Simulation summary

CH3O adsorbed on Ni/Si-terminated NiSi(111), lateral cell area: 1.16 nm² | rev-vdW-DF2 (remark: not checked against measurements; the surface itself rearranges; may be far too high, as forms that rebuild the surface were set aside) | Ē_f per adsorbate (θ = 11.2 nm⁻², zero of energy: CH4(g), H2O(g), H2(g)) 0.65 eV
B2 ScCu (Pm-3m) | r²SCAN+SOC (remark: not checked against measurements) | product of bulk resistivity and electron mean free path, ρ₀λ, for constant mean free path 9.34 ×10⁻¹⁶ Ω m²
LuOs2 (P63/mmc), (0001) top surface, current in that plane and perpendicular to [11-20], single crystal with fully diffuse surfaces | r²SCAN + a Boltzmann size-effect model (remark: not checked against measurements; its bulk resistivity comes from a calculation that missed its lab check; the mean free path is too short for Boltzmann transport to be reliable) | thin-film resistivity at 295 K and 5 nm thickness 130 uOhm cm | thin-film resistivity at 295 K and 10 nm thickness 123 uOhm cm | thin-film resistivity at 295 K and 20 nm thickness 120 uOhm cm
outward diffusion of F at the Al/Ir-terminated IrAl(110) surface, 2.0 F atoms/nm², from its most stable site 2.15 to 4.3 Å deep to that up to 2.15 Å deep | RPBE + harmonic transition-state theory on rescaled rev-vdW-DF2 geometries and vibrations (remark: not checked against measurements; almost no barrier, so only a formal rate) | log₁₀ rate constant (s⁻¹) at 200 °C 12.6 | log₁₀ rate constant (s⁻¹) at 300 °C 12.7 | log₁₀ rate constant (s⁻¹) at 400 °C 12.7